r2SCAN gives Fe2CuGa (P4/mmm) a Fe 3d contribution to N(E$_F$) in states per eV per Fe atom of 0.57, a Cu 3d contribution to N(E$_F$) in states per eV per Cu atom of 0.12, a Ga 4s contribution to N(E$_F$) in states per eV per Ga atom of 0.030 and a Ga 4p contribution to N(E$_F$) in states per eV per Ga atom of 0.28.
r2SCAN gives Y$_3$RhPtIn$_3$Ge (P$\bar{6}$, #174) a Ge 4p contribution to N(E$_F$) in states per eV per Ge atom of 0.20.
r2SCAN gives HfPt2Cu (Pmmn) a Hf 5d contribution to N(E$_F$) in states per eV per Hf atom of 0.59, a Pt 5d contribution to N(E$_F$) in states per eV per Pt atom of 0.16 and a Cu 3d contribution to N(E$_F$) in states per eV per Cu atom of 0.10.
r2SCAN gives Mg$_3$TcN$_4$ (Pmn2$_1$, #31) a Tc 4d contribution to N(E$_F$) in states per eV per Tc atom of 1.14 and a N 2p contribution to N(E$_F$) in states per eV per N atom of 0.26.
r2SCAN predicts that LaPtGe$_3$ (P2/m, #10) has a La 5d contribution to N(E$_F$) in states per eV per La atom of 0.45, a La 4f contribution to N(E$_F$) in states per eV per La atom of 0.074, a Pt 5d contribution to N(E$_F$) in states per eV per Pt atom of 0.18, a Ge 4s contribution to N(E$_F$) in states per eV per Ge atom of 0.033 and a Ge 4p contribution to N(E$_F$) in states per eV per Ge atom of 0.20.
r2SCAN gives LaTi2Ni2 (I4/mmm) a La 5d contribution to N(E$_F$) in states per eV per La atom of 0.98, a La 4f contribution to N(E$_F$) in states per eV per La atom of 0.083, a Ti 3d contribution to N(E$_F$) in states per eV per Ti atom of 0.80 and a Ni 3d contribution to N(E$_F$) in states per eV per Ni atom of 0.32.
r2SCAN gives LaSc$_2$Rh (P4/mmm, #123) a La 5d contribution to N(E$_F$) in states per eV per La atom of 1.49, a La 4f contribution to N(E$_F$) in states per eV per La atom of 0.20, a Sc 3d contribution to N(E$_F$) in states per eV per Sc atom of 0.79 and a Rh 4d contribution to N(E$_F$) in states per eV per Rh atom of 0.49.
r2SCAN gives Ba3Zn4Si4 (Immm) a Ba 5d contribution to N(E$_F$) in states per eV per Ba atom of 0.39, a Zn 3d contribution to N(E$_F$) in states per eV per Zn atom of 0.007 and a Si 3p contribution to N(E$_F$) in states per eV per Si atom of 0.22.
r2SCAN gives La$_4$RuPd (C2/c, #15) a La 5d contribution to N(E$_F$) in states per eV per La atom of 1.17, a La 4f contribution to N(E$_F$) in states per eV per La atom of 0.10, a Ru 4d contribution to N(E$_F$) in states per eV per Ru atom of 0.26 and a Pd 4d contribution to N(E$_F$) in states per eV per Pd atom of 0.098.
r2SCAN gives LaCe$_2$Pd$_2$Cu$_2$Si$_4$ (Immm, #71) a Si 3p contribution to N(E$_F$) in states per eV per Si atom of 0.49.
r2SCAN+rVV10 predicts that Li$_3$Ba$_2$CdBi$_4$ (P$\bar{4}$m2, #115) has a Ba 5d contribution to N(E$_F$) in states per eV per Ba atom of 0.038, a Cd 4d contribution to N(E$_F$) in states per eV per Cd atom of 0.00, a Bi 6s contribution to N(E$_F$) in states per eV per Bi atom of 0.013 and a Bi 6p contribution to N(E$_F$) in states per eV per Bi atom of 0.16.
r2SCAN gives SrPdAs2 (Cmcm) a Sr 4d contribution to N(E$_F$) in states per eV per Sr atom of 0.15, a Pd 4d contribution to N(E$_F$) in states per eV per Pd atom of 0.26, an As 4s contribution to N(E$_F$) in states per eV per As atom of 0.031 and an As 4p contribution to N(E$_F$) in states per eV per As atom of 0.35.
r2SCAN+rVV10 gives Y7NBr12 (R-3) an Y 4d contribution to N(E$_F$) in states per eV per Y atom of 0.84, a N 2p contribution to N(E$_F$) in states per eV per N atom of 0.012 and a Br 4p contribution to N(E$_F$) in states per eV per Br atom of 0.045.
r2SCAN predicts that CaCu2Si (R3m) has a Ca 3d contribution to N(E$_F$) in states per eV per Ca atom of 0.58, a Cu 3d contribution to N(E$_F$) in states per eV per Cu atom of 0.090 and a Si 3p contribution to N(E$_F$) in states per eV per Si atom of 0.34.
r2SCAN predicts that LaRuIr$_2$Ga$_4$ (R$\bar{3}$m, #166) has a La 5d contribution to N(E$_F$) in states per eV per La atom of 0.69, a La 4f contribution to N(E$_F$) in states per eV per La atom of 0.067, a Ru 4d contribution to N(E$_F$) in states per eV per Ru atom of 0.57, an Ir 5d contribution to N(E$_F$) in states per eV per Ir atom of 0.40, a Ga 4s contribution to N(E$_F$) in states per eV per Ga atom of 0.012 and a Ga 4p contribution to N(E$_F$) in states per eV per Ga atom of 0.15.
r2SCAN predicts that Zr$_3$O (R32, #155) has a Zr 4d contribution to N(E$_F$) in states per eV per Zr atom of 0.44 and an O 2p contribution to N(E$_F$) in states per eV per O atom of 0.020.
r2SCAN gives Sc$_2$NiP (Amm2, #38) a Sc 3d contribution to N(E$_F$) in states per eV per Sc atom of 0.63, a Ni 3d contribution to N(E$_F$) in states per eV per Ni atom of 0.29 and a P 3p contribution to N(E$_F$) in states per eV per P atom of 0.062.
r2SCAN gives MgNiIrSn (I-4m2) a Ni 3d contribution to N(E$_F$) in states per eV per Ni atom of 0.46, an Ir 5d contribution to N(E$_F$) in states per eV per Ir atom of 0.38, a Sn 5s contribution to N(E$_F$) in states per eV per Sn atom of 0.038 and a Sn 5p contribution to N(E$_F$) in states per eV per Sn atom of 0.29.
r2SCAN predicts that Zr$_3$C$_2$N (I4/mmm, #139) has a Zr 4d contribution to N(E$_F$) in states per eV per Zr atom of 0.27, a C 2p contribution to N(E$_F$) in states per eV per C atom of 0.13 and a N 2p contribution to N(E$_F$) in states per eV per N atom of 0.10.
r2SCAN+rVV10 gives Pt$_2$S$_3$ (platinum sesquisulfide) (R$\bar{3}$m, #166) a Pt 5d contribution to N(E$_F$) in states per eV per Pt atom of 0.17 and a S 3p contribution to N(E$_F$) in states per eV per S atom of 0.20.
r2SCAN gives Y$_4$Rh$_2$Pt (R$\bar{3}$m, #166) an Y 4d contribution to N(E$_F$) in states per eV per Y atom of 0.44, a Rh 4d contribution to N(E$_F$) in states per eV per Rh atom of 0.18 and a Pt 5d contribution to N(E$_F$) in states per eV per Pt atom of 0.068.
r2SCAN gives Cr$_5$Ta$_3$N$_4$ (P4mm, #99) a Cr 3d contribution to N(E$_F$) in states per eV per Cr atom of 0.37, a Ta 5d contribution to N(E$_F$) in states per eV per Ta atom of 0.36 and a N 2p contribution to N(E$_F$) in states per eV per N atom of 0.045.
r2SCAN predicts that Sc$_3$Ni$_2$Ag (P4/mmm, #123) has a Sc 3d contribution to N(E$_F$) in states per eV per Sc atom of 0.65, a Ni 3d contribution to N(E$_F$) in states per eV per Ni atom of 0.45 and an Ag 4d contribution to N(E$_F$) in states per eV per Ag atom of 0.055.
r2SCAN gives Y4InGaO (Cmcm) an Y 4d contribution to N(E$_F$) in states per eV per Y atom of 0.19, an In 5s contribution to N(E$_F$) in states per eV per In atom of 0.010, an In 5p contribution to N(E$_F$) in states per eV per In atom of 0.21, a Ga 4s contribution to N(E$_F$) in states per eV per Ga atom of 0.008, a Ga 4p contribution to N(E$_F$) in states per eV per Ga atom of 0.17 and an O 2p contribution to N(E$_F$) in states per eV per O atom of 0.018.